r²SCAN+rVV10 predicts that the reaction Mg(OH)* + F* + H2O(g) → Mg(OH)2* + HF(g) at a top Mg atom (originally bonded to 5 F) on MgF₂(110) (1.58 nm² cell) (remark: not checked against measurements) has a ligand-uptake reaction energy of 0.61 eV.
ωB97M-V//r²SCAN+rVV10 predicts that the reaction Hf* + F* + HNMe2(g) → Hf(NMe2)* + HF(g) at the added Hf atom (originally bonded to 6 F) on (100) surface of HfF₄ with one extra HfF₄ unit (1.52 nm² cell) (remark: not checked against measurements) has a ligand-uptake reaction energy of 0.78 eV.
RPBE//r²SCAN+rVV10 gives the reaction Hf(Me2amd)2* + H(Me2amd)(g) → Hf(Me2amd)3* + H* (on O) (Me2amd = N,N'-dimethylacetamidinate) at a top Hf atom (originally bonded to 6 O) on m-HfO₂(1̄11), clean surface (1.31 nm² cell) (remark: not checked against measurements; a state may be metastable; crowded by its periodic images; the last uptake includes an O atom's return to its site) a ligand-uptake reaction energy of 1.13 eV.
r²SCAN+rVV10 gives the reaction Pd* + CH3CN(g) → Pd(CH3CN)* at a top Pd atom (originally bonded to 4 Cl) on (110) facet of α-PdCl₂ (1.55 nm² cell) (remark: not checked against measurements; a state may be metastable) a ligand-uptake reaction energy of -0.07 eV.
r²SCAN+rVV10 predicts that the reaction Cu* + Cl* + H2O(g) → Cu(OH)* + HCl(g) at a top Cu atom (originally bonded to 4 Cl) on CuCl₂(001) (1.67 nm² cell) (remark: not checked against measurements; a lower magnetic state may exist) has a ligand-uptake reaction energy of 0.47 eV.
RPBE//r²SCAN+rVV10 predicts that the reaction Cr* + CH3COOH(g) → Cr(CH3COO)* + H* (on O) at a top Cr atom (originally bonded to 5 O) on bare (011̄2) facet of Cr₂O₃ (1.32 nm² cell) (remark: not checked against measurements) has a ligand-uptake reaction energy of -1.27 eV.
r²SCAN+rVV10 predicts that the reaction Sc(NMe2)2* + F* + Ga(NMe2)3(g) → Sc(NMe2)3* + GaF(NMe2)2(g) at a top Sc atom (originally bonded to 5 F) on ScF₃(100) surface at its five-coordinated site (1.62 nm² cell) (remark: not checked against measurements; a state may be metastable; includes a rearrangement of the surface) has a ligand-uptake reaction energy of 0.87 eV.
HSE06-D3(BJ)//r²SCAN+rVV10 predicts that the reaction Cr(acac)2* + F* + Sn(acac)2(g) → Cr(acac)3* + SnF(acac)(g) at a top Cr atom (originally bonded to 5 F) on CrF3(01-12) at its fivefold site (1.27 nm² cell) (remark: not checked against measurements; a state may be metastable; crowded by its periodic images) has a ligand-uptake reaction energy of 1.51 eV.
HSE06-D3(BJ)//r²SCAN+rVV10 gives the reaction YI2* + F* + HI(g) → YI3* + HF(g) at a top Y atom (originally bonded to 3 O and 3 F) on Y₂O₃(111) (bixbyite, Ia-3, fluorinated surface, 3.1 F/nm²) (1.94 nm² cell) (remark: not checked against measurements; a state may be metastable) a ligand-uptake reaction energy of 0.01 eV.
RPBE//r²SCAN+rVV10 predicts that the reaction Ti(NMe2)* + F* + HNMe2(g) → Ti(NMe2)2* + HF(g) at a top Ti atom (originally bonded to 4 O and 2 F) on fluorinated anatase TiO₂(101) (10.3 F nm⁻²) (1.16 nm² cell) (remark: not checked against measurements; a state may be metastable) has a ligand-uptake reaction energy of 2.19 eV.
r²SCAN+rVV10 predicts that the reaction Ga(PMe3)* + PMe3(g) → Ga(PMe3)2* at a top Ga atom (originally bonded to 5 F) on glassy GaF₃ (1.39 nm² cell) (remark: not checked against measurements; a state may be metastable; one site of one small amorphous model) has a ligand-uptake reaction energy of -1.87 eV.
RPBE//r²SCAN+rVV10 gives the reaction La(tfac)2* + Htfac(g) → La(tfac)3* + H* (on O) (tfac = trifluoroacetylacetonate) at a top La atom (originally bonded to 6 O) on bare h-La₂O₃(0001) slab (1.20 nm² cell) (remark: not checked against measurements; crowded by its periodic images) a ligand-uptake reaction energy of 0.31 eV.
RPBE//r²SCAN+rVV10 predicts that the reaction Al* + F* + Sn(acac)2(g) → Al(acac)* + SnF(acac)(g) at a top Al atom (originally bonded to 3 F and 3 O) on (0001) surface of fluorinated α-Al₂O₃, 10.2 F atoms/nm² (in a rebuilt form of the surface, 1.37 nm² cell) (remark: not checked against measurements; the surface has many rebuilt forms, and lower ones may exist) has a ligand-uptake reaction energy of -1.40 eV.
RPBE//r²SCAN+rVV10 gives the reaction Ba* + F* + SiH4(g) → BaH* + SiH3F(g) at a top Ba atom (originally bonded to 7 F) on BaF2(111) (1.48 nm² cell) (remark: not checked against measurements) a ligand-uptake reaction energy of 1.34 eV.
HSE06-D3(BJ)//r²SCAN+rVV10 gives the reaction Zr(C2H5)* + F* + C2H6(g) → Zr(C2H5)2* + HF(g) at a top Zr atom (originally bonded to 6 F) on glassy ZrF₄ (1.39 nm² cell) (remark: not checked against measurements; one site of one small amorphous model) a ligand-uptake reaction energy of 2.46 eV.
r²SCAN+rVV10 predicts that the reaction ZrBr3* + F* + SiBr4(g) → ZrBr4* + SiFBr3(g) at the added Zr atom (originally bonded to 6 F) on β-ZrF₄(100) with one added ZrF₄ unit (1.54 nm² cell) (remark: not checked against measurements; a state may be metastable) has a ligand-uptake reaction energy of -0.01 eV.
HSE06-D3(BJ)//r²SCAN+rVV10 predicts that the reaction Co* + F* + Al(CH3)3(g) → Co(CH3)* + AlF(CH3)2(g) at a top Co atom (originally bonded to 5 F) on CoF₂(110) (1.25 nm² cell) (remark: not checked against measurements) has a ligand-uptake reaction energy of 0.23 eV.
HSE06-D3(BJ)//r²SCAN+rVV10 predicts that the reaction Si(CH3COO)3* + CH3COOH(g) → Si(CH3COO)4* + H* (on O) at a top Si atom (originally bonded to 4 O) on amorphous SiO₂ with a free OH coverage of 1.4 per nm² (1.45 nm² cell) (remark: not checked against measurements; a state may be metastable; another Si also takes a fifth neighbour, which the equation doesn't show; one patch of a glass that a learned potential made; the site is in a strained three-membered ring; the surface is metastable, as it has a lower form) has a ligand-uptake reaction energy of -0.63 eV.
RPBE//r²SCAN+rVV10 predicts that the reaction Cu* + Cl* + Htfac(g) → Cu(tfac)* + HCl(g) (tfac = trifluoroacetylacetonate) at a top Cu atom (originally bonded to 3 Cl) on CuCl(110) (1.60 nm² cell) (remark: not checked against measurements; the whole slab distorted, so it may not be the real surface) has a ligand-uptake reaction energy of 1.58 eV.
HSE06-D3(BJ)//r²SCAN+rVV10 gives the reaction Ag(CO)* + CO(g) → Ag(CO)2* at a top Ag atom (originally bonded to 4 Cl) on AgCl(100) (1.81 nm² cell) (remark: not checked against measurements; a state may be metastable; the whole slab distorted, so it may not be the real surface) a ligand-uptake reaction energy of 0.05 eV.
r²SCAN+rVV10 gives the reaction Pb* + F* + SiI4(g) → PbI* + SiFI3(g) at a top Pb atom (originally bonded to 7 F) on (111) surface of β-PbF₂ (1.35 nm² cell) (remark: not checked against measurements; may include a rearrangement of the surface) a ligand-uptake reaction energy of -1.32 eV.
r²SCAN+rVV10 predicts that the reaction Al* + F* + SiH4(g) → AlH* + SiH3F(g) at a top Al atom (originally bonded to 6 F) on α-AlF₃(011̄2) at the hexacoordinated surface site (1.92 nm² cell) (remark: not checked against measurements) has a ligand-uptake reaction energy of 0.82 eV.
HSE06-D3(BJ)//r²SCAN+rVV10 predicts that the reaction Ga(Me2amd)* + Cl* + H(Me2amd)(g) → Ga(Me2amd)2* + HCl(g) (Me2amd = N,N'-dimethylacetamidinate) at a top Ga atom (originally bonded to 3 N and 2 Cl) on GaN(0001) with 75 % Cl coverage relative to top-layer Ga (1.05 nm² cell) (remark: not checked against measurements; a state may be metastable; the polar slab has an unscreened field) has a ligand-uptake reaction energy of 3.14 eV.
RPBE//r²SCAN+rVV10 predicts that the reaction La(SCH3)* + Cl* + CH3SH(g) → La(SCH3)2* + HCl(g) at a top La atom (originally bonded to 8 Cl) on LaCl3(10-10) (1.96 nm² cell) (remark: not checked against measurements) has a ligand-uptake reaction energy of 0.64 eV.
HSE06-D3(BJ)//r²SCAN+rVV10 gives the reaction Y(acac)2* + F* + Sn(acac)2(g) → Y(acac)3* + SnF(acac)(g) at the added Y atom (originally bonded to 6 F) on YF3(010) with one added YF3 unit (1.66 nm² cell) (remark: not checked against measurements) a ligand-uptake reaction energy of -0.26 eV.
RPBE//r²SCAN+rVV10 predicts that the reaction La(tfac)* + F* + Htfac(g) → La(tfac)2* + HF(g) (tfac = trifluoroacetylacetonate) at a top La atom (originally bonded to 9 F) on LaF3(0001) (1.33 nm² cell) (remark: not checked against measurements; a state may be metastable) has a ligand-uptake reaction energy of 1.00 eV.
RPBE//r²SCAN+rVV10 predicts that the reaction Hf* + F* + HI(g) → HfI* + HF(g) at a top Hf atom (originally bonded to 6 F) on amorphous HfOF2 (1.39 nm² cell) (remark: not checked against measurements; one site of one small amorphous model) has a ligand-uptake reaction energy of 0.49 eV.
RPBE//r²SCAN+rVV10 predicts that the reaction Co(NMe2)* + Cl* + HNMe2(g) → Co(NMe2)2* + HCl(g) at a top Co atom (originally bonded to 5 Cl) on CoCl₂(101̄4) (1.49 nm² cell) (remark: not checked against measurements; its electronic state is in doubt) has a ligand-uptake reaction energy of 1.20 eV.
RPBE//r²SCAN+rVV10 gives the reaction Cd(acac)* + F* + Sn(acac)2(g) → Cd(acac)2* + SnF(acac)(g) at a top Cd atom (originally bonded to 7 F) on CdF₂(111) (1.50 nm² cell) (remark: not checked against measurements) a ligand-uptake reaction energy of 0.45 eV.
RPBE//r²SCAN+rVV10 gives the reaction Fe(acac)* + F* + Hacac(g) → Fe(acac)2* + HF(g) at a top Fe atom (originally bonded to 5 F) on FeF₃(011̄2) surface at its five-coordinated site (1.33 nm² cell) (remark: not checked against measurements; a state may be metastable; crowded by its periodic images) a ligand-uptake reaction energy of 1.88 eV.
r²SCAN+rVV10 gives the reaction Zn(acnac)* + F* + Hacnac(g) → Zn(acnac)2* + HF(g) (acnac = 4-iminopent-2-en-2-olate) at a top Zn atom (originally bonded to 4 F and 1 O) on fluorinated hexagonal wurtzite (P6_3mc) ZnO(101̄0) with 11.9 F/nm² (1.34 nm² cell) (remark: not checked against measurements; the surface is metastable, as it has a lower form) a ligand-uptake reaction energy of -0.57 eV.
rev-vdW-DF2//r²SCAN+rVV10 predicts that the reaction Sr* + en(g) → Sr(en)* (en = ethylenediamine) at a top Sr atom (originally bonded to 7 F) on SrF2(111) (1.29 nm² cell) (remark: not checked against measurements) has a ligand-uptake reaction energy of -0.80 eV.